Simulation summary

an O vacancy with added N near the interface of amorphous HfO2 on amorphous In2O3, 5.4 Å into the amorphous HfO2 from interface 1 by HSE06 (remark: one site in one model; this method missed its lab check) => a_iso (14N, atom with the most spin, q = +3) 12.7 MHz
N on O's site with added F near the interface of amorphous SiO2 on amorphous InGaZnO4 (model 2), 6.4 Å into the amorphous InGaZnO4 from interface 1 by HSE06 (remark: one site in one model; its depth differs with its charge; this method missed its lab check) => a_iso (14N, atom with the most spin, q = -1) 32.4 MHz
an O vacancy with 2 N in place of 2 O beside it near the interface of amorphous HfO2 on amorphous In3GaZn2O8, 0.5 Å into the amorphous In3GaZn2O8 from interface 1 by HSE06 (remark: one site in one model; the defect moves or rebonds away from this site; this method missed its lab check) => a_iso (14N, atom with the most spin, q = +3) 26.7 MHz
O vacancy whose neighbors include 2 N in place of 2 O, near the interface of a-Al2O3 on a-InGaZnO4, depth in a-Al2O3 = 2.0 Å, relative to interface 1 by HSE06 (remark: one site in one model; this method missed its lab check) => a_iso (14N, atom with the most spin, q = +3) 34.0 MHz